Simulation summary

Calculations on the product complex for the gas-phase abstraction reaction ReCl5 + CH3 → ReCl4 + CH3Cl (quartet) with ωB97X-D3(BJ) yield a Re–Cl separation for the bond that undergoes scission in the reaction of 2.54 Å, a bond order (Mayer) of the Re–Cl bond broken on going from reactants to products of 0.42, a distance between the C and Cl atoms that become bonded in the reaction of 1.79 Å and a C-Cl MBO (bond formed on reaction) of 0.90.